Simulation summary

| Crystal | Symmetry | Case | Method | Remark | Isotropic hyperfine constant a(²⁹Si) [MHz] | Anisotropic ²⁹Si hyperfine constant b (A∥ = a + 2b) [MHz] |
|---|---|---|---|---|---|---|
| Si | - | substitutional gold impurity next to a substitutional tellurium impurity, charge +1, spin 1, about C3v symmetry, nucleus: Si with 4 Si at 2.35 to 2.36 Å, 7.71 Å from the atom with the most spin, mean of 6 alike | HSE | the ground state is unsure; the isotropic part lacks core polarization | -3.41 | -1.03 |
| 4H-SiC | No. 186 | substitutional fluorine impurity at the carbon site next to a silicon-on-carbon antisite defect, 4H polytype, charge 0, spin 1/2, on the quasi-cubic site of C and the quasi-cubic site of C, about C1 symmetry, nucleus: Si with 2 C at 1.88 to 1.91 Å and 2 Si at 2.21 to 2.45 Å, 3.21 Å from the atom with the most spin | PBEsol on HSE06 geometries | the isotropic part lacks core polarization | -68.9 | -3.25 |